Simulation summary

Calculations on AgSb$_{3}$ (R$\bar{3}$m) with OFR2 yield a heat of formation of 0.09 eV/atom. Calculations on BaZn$_{2}$Pb$_{3}$S$_{6}$ (C2/m) with MS0 (remark: doubtful: it includes the strain energy of another functional's geometry) yield a heat of formation of -0.71 eV/atom. Calculations on A15 V3Sb (Pm-3n) with RPA@r2SCAN yield a heat of formation of -0.32 eV/atom. Calculations on PtNiSi$_{2}$ (P4mm) with rMS-RPBEl (remark: doubtful: it includes the strain energy of another functional's geometry) yield a heat of formation of -0.50 eV/atom. With PET-OMAD-S (machine-learned potential), we obtain for SnSi$_{2}$Ge$_{3}$ (Imm2) a heat of formation of 0.04 eV/atom. Calculations on KTaP$_{2}$ (I$\bar{4}$2d) with DFT-PBEsol yield a heat of formation of -0.21 eV/atom. With PET-OMat-S (machine-learned potential), we obtain for Ag$_{4}$SrSb$_{2}$ (R$\bar{3}$m) a heat of formation of -0.31 eV/atom. Calculations on Hf$_{2}$Zr$_{2}$As (P$\bar{3}$m1) with DFT-PBEsol yield a heat of formation of -0.29 eV/atom. Calculations on BaCu2O4 (I41/a) with DFT-r2SCAN yield a heat of formation of -1.40 eV/atom. With DFT-HSE06, we obtain for BeCu$_{2}$GeTe$_{3}$Se (P1) a heat of formation of -0.33 eV/atom. With SCAN, we obtain for VSnS$_{3}$Se (Pm) (remark: doubtful: it includes the strain energy of another functional's geometry) a heat of formation of -0.61 eV/atom. With RPA@r2SCAN, we obtain for Rh3Al (I4/mmm) a heat of formation of -0.48 eV/atom.